DFT results

compound  space group  theory  result  observed
Cu3NiSc2  No. 166  DFT (r2SCAN)  crystal density 6.53 g/cc; ΔE vs. competing phases 28 meV atom⁻¹; atomisation energy per atom 4.34 eV/atom; density of states at the Fermi level 0.65 per eV per atom  -
Y3Zr2Sn2Ge  Cmcm  DFT (r2SCAN)  crystal density 6.35 g/cc; ΔE vs. competing phases 64 meV atom⁻¹; atomisation energy per atom 5.06 eV/atom; density of states at the Fermi level 0.72 per eV per atom  -
hexagonal B2Mg  -  r2SCAN+rVV10  crystal density 2.67 g/cc; ΔE vs. competing phases -34 meV atom⁻¹; atomisation energy per atom 4.99 eV/atom; density of states at the Fermi level 0.22 per eV per atom  density 2.63 g/cm³ (hexagonal, theoretical density), cohesive energy 323.3 kcal/mol (derived from formation enthalpy at 298 K)
BLi  No. 194  DFT (r2SCAN)  crystal density 1.36 g/cc; atomisation energy per atom 4.09 eV/atom; density of states at the Fermi level 0.161 per eV per atom  -